Computed values

Formula & Symmetry & Method & Result \\
\hline
K$_{4}$BN$_{2}$Cl & Fdd2, no. 43 & DFT (r2SCAN) & density 1.80 g/cm³; energy above competing phases 55 meV/atom; cohesive energy 3.49 eV/atom \\
yttrium monocarbide & Pna2$_{1}$, no. 33 & r2SCAN+rVV10 & density 4.90 g/cm³; energy above competing phases 26 meV/atom; cohesive energy 6.48 eV/atom; states at Fermi level 0.31 per eV per atom \\
CeMnFeB6 & Pmmm & DFT (r2SCAN) & energy of formation -0.54 eV per atom \\
intermetallic MnCoAl$_{2}$ & Cmcm, no. 63 & DFT (r2SCAN) & shear modulus 84 GPa; Young's modulus 203 GPa \\
Al$_{3}$SiBC$_{4}$ & R3m, no. 160 & the RPA on formation and cohesion (on r2SCAN's orbitals) & formation energy by the RPA -0.20 eV per atom; cohesive energy by the RPA 5.55 eV per atom \\
Mg3GeO5 & C2/m & DFT (r2SCAN) & energy of formation -2.61 eV per atom \\
lanthanum cobalt aluminum oxide (LaCo$_{2}$AlO$_{5}$) & P3, no. 143 & r2SCAN+U & volume 11.4 Å³ per atom \\
Al$_{2}$Ge$_{2}$O$_{7}$ & P$\bar{1}$, no. 2 & hybrid DFT (HSE06) & computed least direct gap 5.53 eV \\